First-principles data

Ag6(TeO6)(O2) (space group R-3, No. 148); r2SCAN; mean Bader charge (Ag): 0.72 e; mean Bader charge (Te): 3.29 e; mean Bader charge (O): -0.95 e
Mo2RhIr (space group Pmm2); r2SCAN; mean Bader charge (Mo): 0.77 e; mean Bader charge (Rh): -0.62 e; mean Bader charge (Ir): -0.93 e
Ta2V3Ge (space group P63/mmc, No. 194); r2SCAN; mean Bader charge (Ta): 0.40 e; mean Bader charge (V): 0.17 e; mean Bader charge (Ge): -1.29 e
Sc6Rh2Au (space group Immm, No. 71); r2SCAN; mean Bader charge (Sc): 1.26 e; mean Bader charge (Rh): -2.35 e; mean Bader charge (Au): -2.82 e
MgTeO4 (space group Pbcn, No. 60); r2SCAN; mean Bader charge (Mg): 1.78 e; mean Bader charge (Te): 3.40 e; mean Bader charge (O): -1.30 e
LaY6Ni3 (space group Cmc21, No. 36); r2SCAN; mean Bader charge (La): 0.54 e; mean Bader charge (Y): 1.13 e; mean Bader charge (Ni): -2.45 e
BaHo2Te4 (space group Pnma, No. 62); r2SCAN+rVV10; mean Bader charge (Ba): 1.41 e; mean Bader charge (Ho): 1.79 e; mean Bader charge (Te): -1.25 e
KInCl2 (space group P4/mmm, No. 123); r2SCAN+rVV10; mean Bader charge (K): 0.86 e; mean Bader charge (In): 0.76 e; mean Bader charge (Cl): -0.81 e
SrFeNpO5 (space group C2/c, No. 15); r2SCAN+U; mean Bader charge (Sr): 1.66 e; mean Bader charge (Fe): 1.45 e; mean Bader charge (Np): 2.83 e; mean Bader charge (O): -1.19 e
Zr2Co (space group Cmcm, No. 63); r2SCAN; mean Bader charge (Zr): 0.99 e; mean Bader charge (Co): -1.99 e
Mg6VH16 (space group Fm-3m, No. 225); r2SCAN; mean Bader charge (Mg): 1.70 e; mean Bader charge (V): 1.39 e; mean Bader charge (H): -0.73 e
CoSO4 (space group I-4, No. 82); r2SCAN+U; mean Bader charge (Co): 1.48 e; mean Bader charge (S): 4.10 e; mean Bader charge (O): -1.39 e
LiInAlBr5 (space group C2/c, No. 15); r2SCAN+rVV10; mean Bader charge (Li): 0.91 e; mean Bader charge (In): 0.76 e; mean Bader charge (Al): 2.36 e; mean Bader charge (Br): -0.81 e
PuBrF6 (space group C2/m); r2SCAN+rVV10; mean Bader charge (Pu): 2.93 e; mean Bader charge (Br): 0.57 e; mean Bader charge (F): -0.58 e
CoCrO4 (space group Pnma, No. 62); r2SCAN+U; mean Bader charge (Co): 1.51 e; mean Bader charge (Cr): 2.20 e; mean Bader charge (O): -0.93 e
ScTaGe (space group I4/mmm, No. 139); r2SCAN; mean Bader charge (Sc): 1.51 e; mean Bader charge (Ta): 0.30 e; mean Bader charge (Ge): -1.82 e
Sc8CuIn3 (space group P63mc, No. 186); r2SCAN; mean Bader charge (Sc): 1.27 e; mean Bader charge (Cu): -2.76 e; mean Bader charge (In): -2.47 e
RuI2Cl (space group Amm2, No. 38); r2SCAN+rVV10; mean Bader charge (Ru): 0.67 e; mean Bader charge (I): -0.12 e; mean Bader charge (Cl): -0.44 e
Ti12CoAl3 (space group P4/mmm, No. 123); r2SCAN; mean Bader charge (Ti): 0.51 e; mean Bader charge (Co): -2.01 e; mean Bader charge (Al): -1.36 e
Bi2Te2BrCl (space group P3m1, No. 156); r2SCAN+rVV10; mean Bader charge (Bi): 1.03 e; mean Bader charge (Te): -0.40 e; mean Bader charge (Br): -0.59 e; mean Bader charge (Cl): -0.68 e
Cs2SbBr6Cl (space group Fm-3m, No. 225); r2SCAN+rVV10; mean Bader charge (Cs): 0.89 e; mean Bader charge (Sb): 1.63 e; mean Bader charge (Br): -0.49 e; mean Bader charge (Cl): -0.48 e
La4Ni3Ru (space group Pmm2); r2SCAN; mean Bader charge (La): 1.14 e; mean Bader charge (Ni): -1.07 e; mean Bader charge (Ru): -1.34 e
MoNiP2 (space group Pnma, No. 62); r2SCAN; mean Bader charge (Mo): 0.94 e; mean Bader charge (Ni): 0.16 e; mean Bader charge (P): -0.55 e
LaZrTa3O11 (space group C2, No. 5); r2SCAN; mean Bader charge (La): 2.25 e; mean Bader charge (Zr): 2.71 e; mean Bader charge (Ta): 3.05 e; mean Bader charge (O): -1.28 e
C14H23NO2 (space group P-1, No. 2); r2SCAN+rVV10; mean Bader charge (C): 0.13 e; mean Bader charge (H): 0.08 e; mean Bader charge (O): -1.29 e; mean Bader charge (N): -1.20 e
ScIn2 (space group Cmmm, No. 65); r2SCAN; mean Bader charge (Sc): 1.35 e; mean Bader charge (In): -0.68 e
Ba2Pd3Ag (space group R-3m); r2SCAN; mean Bader charge (Ba): 1.14 e; mean Bader charge (Pd): -0.65 e; mean Bader charge (Ag): -0.33 e
MnAuSe2 (space group R-3m, No. 166); r2SCAN; mean Bader charge (Mn): 1.19 e; mean Bader charge (Au): 0.05 e; mean Bader charge (Se): -0.62 e
MgZr3Zn4 (space group I4/mmm); r2SCAN; mean Bader charge (Mg): 1.55 e; mean Bader charge (Zr): 1.09 e; mean Bader charge (Zn): -1.21 e
Ca2Cu15Ag2 (space group R-3m, No. 166); r2SCAN; mean Bader charge (Ca): 1.41 e; mean Bader charge (Cu): -0.17 e; mean Bader charge (Ag): -0.16 e
K4CdAs2 (space group R-3m); r2SCAN+rVV10; mean Bader charge (K): 0.75 e; mean Bader charge (Cd): -0.06 e; mean Bader charge (As): -1.47 e
CaLaMgGa (space group F-43m, No. 216); r2SCAN; mean Bader charge (Ca): 1.27 e; mean Bader charge (La): 0.93 e; mean Bader charge (Mg): -0.33 e; mean Bader charge (Ga): -1.87 e